Calculated properties

* NbW3S6Te2 (Imm2, No. 44): rVV10 heat of formation -0.73 eV per atom
* Pb2Sn4ZnCdTe8 (Fmmm): vdW-DF-C09 (remark: doubtful: it includes the strain energy of another functional's geometry) heat of formation -0.30 eV per atom
* Pb2ZnReO6 (I4/m): DFT-r2SCAN heat of formation -1.49 eV per atom
* Zn4O3Se (I-42m, No. 121): DFT-PBEsol heat of formation -1.18 eV per atom